DFT results

At the DFT (r2SCAN) level, trigonal Rb2LiCrI6(10-10) surface (P-3m1, trigonal) (13.6 Å film) shows an ionization potential (IP) of 5.51 eV.
At the DFT (r2SCAN) level, the point defect Li_Cu (site 1 of 2) in rhombohedral Ag3Cu4 (R3, rhombohedral) (12.5% Li) shows a lattice constant a of 7.169 angstrom, a lattice parameter c of 6.674 angstrom, a doped-site bond distance d_avg, averaged over the 12 nearest neighbours of 2.726 angstrom and a relative variation of the volume per atom of 0.695 %.
At the hybrid DFT (HSE06) level, the point defect Ga_In (site 7 of 7) in orthorhombic In7NP3As3 (Imm2, orthorhombic) (1 in 14) (remark: doubtful: it includes the strain energy of another functional's geometry) shows a ΔE_sub of -0.25 eV.
At the HSEsol level, orthorhombic BaSr2RhO5(100) surface (Immm, orthorhombic) (3.8 Å film) shows a computed bandgap energy of 1.48 eV.
According to DFT-PBEsol, orthorhombic Pd4Ag3AuZn2 (Amm2, orthorhombic) has an atomic volume of 15.0 Å³ per atom.
At the SCAN0 level, the point defect Fe_Mo (site 4 of 4) in orthorhombic Mo2S3Te (Pmm2, orthorhombic) (1 in 8) (remark: doubtful: the moment doesn't fit the electron count, so bands are partly filled on this k-mesh) shows a computed maximum bandgap in the neighbourhood of the Fermi energy of 0.289 eV, a computed E_LUMO − E_HOMO of 0.000 eV, a total magnetization of the cell of 2.5 Bohr magnetons and a maximum local spin moment of 3.400 Bohr magnetons.
At the DFT (r2SCAN) level, monoclinic SrScCuTe3(010) surface (P21/m, monoclinic) (10.5 Å film) shows an electron affinity (EA) of 3.95 eV.
According to DFT-PBEsol, the point defect Te_Fe in rhombohedral Fe2O3 (R-3c, rhombohedral) (1 in 16) has a density of states within about 0.4 eV of the Fermi energy of 0.722 states/eV per atom, a DOS spin polarization near EF of -41.18 %, a total magnetization of the cell of 35.21 Bohr magnetons and a maximum local spin moment of 3.414 Bohr magnetons.